DFT results

Formula, Symmetry, Functional, Remark, Magnetization M [μB/atom]
K2Al2O(OH)6, Aea2, r²SCAN, -, 0.00
spinel HgAl2S4, -, r²SCAN, -, 0.00
Cd1 Hg2 Se1 Te2, Cmc21, r²SCAN, -, 0.00
tetragonal SrSnO3, -, r²SCAN, -, 0.00
Ca1 Co1 Ni1 Si2, I-4m2, GGA-PBEsol, -, 0.00
NiTaO4, I41md, r²SCAN, -, 0.17
Cs2Ba2O3, P21/c, r2SCAN+rVV10, -, 0.00
Al1 La1 Zn3, I4mm, r²SCAN, -, 0.00
Mn1 O3 Rb3, P21/c, r2SCAN+U, -, 0.00
Al2 Ge2 O7, C2/c, r²SCAN, -, 0.00
Li4LaP2, R-3m, r²SCAN, -, 0.00
NdGa3(BO3)4, R32, r2SCAN+rVV10, 4f moments left out, 0.00